Si dangling bond (backed by two Ge and one O) with added O near the interface of HfO2/SiO2 on Si0.75Ge0.25(001) strained to Si, lower Si0.75Ge0.25 (001) face against SiO2, interface 4, 0.4 Å into Si0.75Ge0.25
functional: HSE06
remark: one site in one model; one charge is only metastable; a lower structure may be missing; this method missed its lab check
thermodynamic charge-state transition energy (+1/0) from the valence band top of Si0.75Ge0.25: -0.03 eV

Ge vacancy near the interface of SiO2 on relaxed Si0.75Ge0.25(001), distance into Si0.75Ge0.25 from interface 1: 7.9 Å, first coordination shell of 1 Ge and 3 Si
functional: r2SCAN
remark: one site in one model; one charge is only metastable; not converged with the cell's size; the same calculation in HSE06 missed its lab check
thermodynamic charge-state transition energy (-2/-3) from the valence band top of Si0.75Ge0.25: 1.09 eV

near-interface Si vacancy in a pseudomorphic Si0.75Ge0.25/Si(001) heterostructure, distance into Si0.75Ge0.25 from interface 1: 0.7 Å, first coordination shell of 1 Ge and 3 Si
functional: TASK
remark: one site in one model; the same calculation in HSE06 missed its lab check
thermodynamic charge-state transition energy (0/-1) from the valence band top of Si0.75Ge0.25: 0.34 eV
thermodynamic charge-state transition energy (-1/-2) from the valence band top of Si0.75Ge0.25: 0.48 eV